{"formula": "amorphous InGaZnO4 of low density (5.53 g/cm³)", "case": "O atom (neighbours Ga at 1.84 Å (which has 4 O), Zn at 2.04 Å (5 O), In at 2.15 Å (5 O), In at 2.50 Å (5 O); 2.38 Å from the defect) at an O vacancy holding one H (charge +1; as H on metal; the missing O was bonded to 3 Ga and 1 Zn; nearest metals Ga at 2.1 Å, Zn at 2.2 Å, Ga at 2.4 Å, Ga at 2.5 Å and Ga at 3.1 Å)", "xc": "HSE06 on r²SCAN geometries", "remark": "such values missed their lab check; a learned potential made the glass; the structure isn't a minimum in HSE06", "electric quadrupole coupling constant C_Q of the O-17 nucleus [MHz]": 3.76, "electric-field-gradient (EFG) asymmetry η": 0.70}